{"compound": "Ti2TaGe2", "space_group": "P4/mbm", "system": "(1 0 0) face, d_slab = 6.8 Å", "method": "r²SCAN+D3(BJ)-ATM", "density of states within about 0.2 eV of the Fermi level [states/eV per atom]": 0.851}
{"compound": "TaAu2Cu", "space_group": "P4mm", "method": "DFT-PBEsol", "density of states within about 0.2 eV of the Fermi level [states/eV per atom]": 0.609, "mean Fermi velocity [10⁵ m/s]": 4.792, "shear modulus (Hill average) [GPa]": 47.62, "Young's modulus (Hill average) [GPa]": 131.7, "elastic constant C11 [GPa]": 248.4, "elastic constant C12 [GPa]": 150.3}
{"compound": "TiRhAs", "space_group": "P-62m", "system": "(10-10) face, d_slab = 22.3 Å", "method": "DFT-HSE06", "density of states within about 0.2 eV of the Fermi level [states/eV per atom]": 0.351}
{"compound": "RhAu3Cu4", "space_group": "C2/m", "system": "(100) surface, 8.0 Å film", "method": "DFT-HSE06", "remark": "doubtful", "density of states within about 0.2 eV of the Fermi level [states/eV per atom]": 0.282}
{"compound": "BaGa2Ge2", "space_group": "Cmcm", "system": "(1 1 0) face, d_slab = 12.2 Å", "method": "HSEsol", "density of states within about 0.2 eV of the Fermi level [states/eV per atom]": 0.192}
{"compound": "PdZrSb2", "system": "(100) slab, thickness: approx. 8 Å, indexing: ordered cell, substitution: Bi for outermost Sb", "method": "mBEEF", "remark": "doubtful", "density of states within about 0.2 eV of the Fermi level [states/eV per atom]": 0.651}
{"compound": "Sr2Ag2In", "space_group": "C2/c", "system": "(0 1 0) face, d_slab = 9.1 Å", "method": "DFT-PBEsol", "density of states within about 0.2 eV of the Fermi level [states/eV per atom]": 0.640}
{"compound": "BaCo2Ga5", "space_group": "Immm", "method": "DFT-PBEsol", "density of states within about 0.2 eV of the Fermi level [states/eV per atom]": 0.576}
{"compound": "Nb5GaSn2", "space_group": "C2/c", "system": "(1 0 0) face, d_slab = 10.6 Å", "method": "BEEF-vdW", "density of states within about 0.2 eV of the Fermi level [states/eV per atom]": 0.879}
{"compound": "LaRu2SiAs", "space_group": "I4mm", "system": "(1 0 0) face, d_slab = 10.5 Å", "method": "DFT-r2SCAN", "density of states within about 0.2 eV of the Fermi level [states/eV per atom]": 0.483}
{"compound": "Hf2Nb3C2N3", "space_group": "C2/m", "method": "DFT-PBEsol", "density of states within about 0.2 eV of the Fermi level [states/eV per atom]": 0.379, "shear modulus (Hill average) [GPa]": 171.0, "Young's modulus (Hill average) [GPa]": 428.8, "Poisson's ratio (Hill average)": 0.254, "longitudinal speed of sound in a polycrystal [km/s]": 7.044, "transverse speed of sound in a polycrystal [km/s]": 4.047}
{"compound": "BaAg2Zn2", "space_group": "I4/mmm", "method": "WC", "density of states within about 0.2 eV of the Fermi level [states/eV per atom]": 0.434}